Simulation summary

crystal; functional; remark; result
single Ir adatom at a square-microfacet (A-type) step on the Cu(111) surface; transition-state theory on r2SCAN+rVV10; "this method missed its lab check on barriers; the adatom is metastable, as it's lower once it enters or rearranges the surface"; "on-terrace surface-diffusion hopping rate per path at 25 °C 1e+10 s⁻¹; on-terrace surface-diffusion hopping rate per path at 100 °C 2.9e+10 s⁻¹; on-terrace surface-diffusion hopping rate per path at 250 °C 9.8e+10 s⁻¹"
single Cu adatom at a close-packed step of fcc Co(100); transition-state theory on r2SCAN+rVV10 with RPBE's prefactor; this method missed its lab check on barriers; "on-terrace surface-diffusion hopping rate per path at 25 °C 41000 s⁻¹; on-terrace surface-diffusion hopping rate per path at 100 °C 1.5e+06 s⁻¹; on-terrace surface-diffusion hopping rate per path at 250 °C 9.5e+07 s⁻¹; on-terrace surface-diffusion hopping rate per path at 400 °C 9.4e+08 s⁻¹"
a single Rh adatom at an A step (with a square microfacet), with Zn in every second site of its edge, of Rh(111); transition-state theory on PBEsol; "the same calculation in r2SCAN+rVV10 missed its lab check on barriers; the added element's arrangement is assumed; only a scale, as the barrier is under 3 kT"; on-terrace surface-diffusion hopping rate per path at 400 °C 1.5e+11 s⁻¹
single Ir adatom at an A-type step on Ir(111) with Al in every other edge site; transition-state theory on PBEsol with r2SCAN+rVV10's prefactor; "the same calculation in r2SCAN+rVV10 missed its lab check on barriers; the adatom is metastable, as it's lower once it enters or rearranges the surface; the added element's arrangement is assumed"; "on-terrace surface-diffusion hopping rate per path at 25 °C 280000 s⁻¹; on-terrace surface-diffusion hopping rate per path at 100 °C 7e+06 s⁻¹; on-terrace surface-diffusion hopping rate per path at 250 °C 2.7e+08 s⁻¹; on-terrace surface-diffusion hopping rate per path at 400 °C 2.1e+09 s⁻¹"